| Compound | Case | Functional | Remark | Charge state stable for all Fermi levels in the Si band gap [e] |
|---|---|---|---|---|
| Si on Hf's site near the interface of HfO2/SiO2 on Si(001) | within amorphous SiO2, 0.1 Å from interface 3 (second SiO2/HfO2 boundary), 7 O neighbours at the site | TASK | one site in one model; shallow levels aren't counted; includes a wider rearrangement of the stack | 0.00 |
| C on Si's site near the interface of SiO2 on Si(001) (model 3) | 4-coordinated site (all O) in amorphous SiO2, 1.4 Å away from interface 2 | HSE06 hybrid DFT | one site in one model; shallow levels aren't counted | 0.00 |
| nitrogen vacancy near the Si2N2O/Si(001) interface | 3-coordinated site (all Si) in amorphous Si2N2O, 0.4 Å away from interface 1 | r2SCAN meta-GGA | one site in one model; shallow levels aren't counted | 1 |
| B_Si–H complex near the Si(001)/Si4O5N2 interface | in the silicon, 7.7 Å away from interface 1 | r2SCAN meta-GGA | one site in one model; shallow levels aren't counted | 0.00 |